Calculated properties

With HISS, we obtain for a (001)-oriented surface of Co4 Fe1 Ni4 (I4/mmm) (6.9 Å film) (remark: doubtful: the k-mesh, or the interpolation on it, may be too coarse) a work function of 4.2 eV.